DFT results

cubic Cd4Se3S (space group P-43m) by SCAN -> energy of mixing from CdS and CdSe in the F-43m structure 2.612 meV/atom
Pt2Al3 (space group P-3m1), (10-10) surface, 14.6 Å film by DFT-LDA -> density of states within about 0.2 eV of the Fermi level 0.249 states/eV per atom
rhombohedral BaCP2 (space group R-3m), (10-10) face, 9.0 Å thick film by LAK -> ionization energy 4.7 eV
trigonal AlGaAs2 (space group P3m1) by r2SCAN meta-GGA -> theoretical band gap 1.2 eV
RuIr (space group C2/m), (100) surface, 17.5 Å film by PET-MAD-S 1.6 (machine-learned potential) -> surface energy 2.5 J/m2
GeSb2Se2Te2 (space group R3m) by DFT-LDA (remark: doubtful: it includes the strain energy of another functional's geometry) -> energy of formation -0.1 eV/atom
tetragonal BiSrBa (space group I4/mmm) by PET-MAD-S 1.6 (machine-learned potential) -> energy of formation -0.9 eV/atom
ZrP2 (space group Pnma), (010) surface, 7.0 Å film by DFT (PBE) (remark: doubtful) -> density of states within about 0.2 eV of the Fermi level 0.275 states/eV per atom
InAlAs2 (space group P-3m1), (10-10) surface, 13.3 Å film by DFT-LDA -> density of states within about 0.2 eV of the Fermi level 0.433 states/eV per atom
Sn3S2Se3Te (space group Cm) by optB88-vdW -> volume 28 Å³/atom
monoclinic CdBa3F8 (space group Pm), neutral barium vacancy (site 1 of 3), pure-element reservoirs, 24-atom supercell by r2SCAN meta-GGA (remark: doubtful: it includes the strain energy of another functional's geometry) -> defect formation energy 13.6 eV
rhombohedral BiSnSbTe4 (space group R3m), atomically thin sheet, 1L by DFT-LDA -> energy of formation -0.2 eV/atom
hexagonal molybdenum monocarbide (MoC) (space group P6_3/mmc), (10-10) face, 5.0 Å thick film by PET-OMat-S (machine-learned potential) -> surface energy 2.1 J/m2
B11 AgZr (space group P4/nmm), (110) face, 7.3 Å thick film by PET-MAD-S 1.6 (machine-learned potential) -> surface energy 1.7 J/m2
rhombohedral BiTlSeTe (space group R3m), (11-20) face, 8.7 Å thick film by HSE06@PBE -> ionization energy 4.9 eV
Sm-type lithium metal, neutral lattice vacancy (site 2 of 2), pure-element reservoirs, 48-atom supercell by MEAM (force field) -> defect formation energy 0.5 eV
orthorhombic PtNa2O3 (space group Fddd), aluminum dopant on a platinum site, 1 in every 4 substituted by DFT (PBE) -> lattice constant a 6.452 Å, lattice constant b 9.006 Å, lattice constant c 18.73 Å, mean distance from the doped site to its 6 nearest neighbours 1.982 Å, change in volume per atom -2.450 %
ω-hafnium, (0001) face, 10.1 Å thick film by DFT (PBE) (remark: doubtful: it includes the strain energy of another functional's geometry) -> surface energy 1.7 J/m2
cubic SnPtSe (space group P2_13), arsenic dopant on a tin site, 1 in every 8 substituted by SCAN -> theoretical gap between filled and empty levels 0.000 eV
rhombohedral Al4GaAs4Sb (space group R3m), (11-20) face, 4.1 Å thick film by DFT (PBEsol) -> theoretical band gap 1.7 eV
orthorhombic Ga4PAs3 (space group Amm2) by DFT (PBE) -> lattice constant a 4.023 Å, lattice constant b 8.040 Å, lattice constant c 11.36 Å
wurtzite GaP (space group P63mc), (11-20) surface, 9.7 Å film by DFT (PBEsol) -> electron affinity 4.0 eV; vs expt.: GaP (cubic, F-43m): electron affinity 4 eV
monoclinic ZnMgCl4 (space group C2/m), atomically thin sheet, 2-layer-thick film by PBE+D3(BJ) -> cleavage energy 0.2 J/m2
tetragonal niobium monocarbide (NbC) (space group I4/mmm), neutral carbon vacancy, +1.6% biaxial (001) strain, 32-atom supercell, Nb-rich conditions by DFT (PBE) -> defect formation energy -1.1 eV
trigonal BiSb5Te6 (space group P3m1), tin dopant on an antimony site (site 3 of 5), 1 in every 15 substituted by PBE+D3(BJ) -> theoretical gap between filled and empty levels 0.000 eV
orthorhombic NbAg6K3P2S12 (space group I222) by DFT (PBEsol) (remark: doubtful: it includes the strain energy of another functional's geometry) -> energy of formation -0.5 eV/atom
orthorhombic Ti2HfZrO8 (space group C222) by r2SCAN meta-GGA (remark: doubtful: it includes the strain energy of another functional's geometry) -> energy of mixing from ZrTi3O8 and ZrHf3O8 in the C222 structure 14.09 meV/atom
trigonal ZrTiS3Se (space group P3m1) by rev-vdW-DF2 -> lattice constant a 3.559 Å, lattice constant c 11.67 Å
Ge5S7Se3 (space group P3m1), Cl substituting for S (site 6 of 7), 14.3% Cl by PBE+D3(BJ) -> density of states within about 0.4 eV of the Fermi level 0.247 states/eV per atom
triclinic SnSi7Ge8 (space group P1), neutral silicon vacancy (site 5 of 7), pure-element reservoirs, 32-atom supercell by r2SCAN meta-GGA (remark: doubtful: it includes the strain energy of another functional's geometry) -> defect formation energy 3.2 eV
trigonal GeSi3C3Sn (space group P3m1), aluminum dopant on a silicon site (next to 1 C), 1 in every 12 substituted by PBE+D3 (remark: doubtful: it includes the strain energy of another functional's geometry) -> substitution energy -0.4 eV
orthorhombic SnCs2GeBr4Cl2 (space group Pmmm) by PET-OMat-S (machine-learned potential) (remark: doubtful: the cell and its end members may not have kept one structure) -> energy of mixing from Cs2SnGeBr6 and Cs2SnGeCl6 in the P4/mmm structure 8.136 meV/atom